First-principles data

Crystal  Case  Method  Remark  Result
clean Cu(100)  Cl atom (bonded to Zr, and to Cu of the surface; one of 4 alike) of intact adsorbed ZrCl4, surface coverage 0.99 nm⁻²  r2SCAN+rVV10  -  bond length d(Cl-Zr) 2.48 Å; d(Cl–Cu_surf) 2.39 Å; Δz above the uppermost heavy atom of the adsorbate-free surface 2.5 Å
fluorinated wurtzite ZnO(101̄0) slab, 11.9 F per nm²  Cl atom (in Cl3Zr; bonded to Zr, and to 2 Zn of the surface) of reacted ZrCl4 (split into Cl3F2Zr (with F2 from the slab, on O and Zn) and Cl (on Zn)), surface coverage 0.75 nm⁻²  r2SCAN+rVV10  the surface is metastable, as it has a lower form; other products may be lower  bond length d(Cl-Zr) 2.71 Å; length of the shortest bond from chlorine to surface zinc 2.36 Å; d_max(Cl–Zn_surf) 2.56 Å; Δz above the uppermost heavy atom of the adsorbate-free surface 0.4 Å